Calculated properties

r²SCAN+rVV10 run on β-Si3N4(0001) with 6.0 NH2 and 6.0 NH per nm², etch step (*N)2(*NH)Sn(NH2) + HCl(g) → (*N)2(*NH)SnCl + NH3(g) (HCl replacing NH2; Sn in place of the reacting Si atom), 1.50 nm² cell finished: d(Sn–Cl) of the new bond in the product = 2.36 angstrom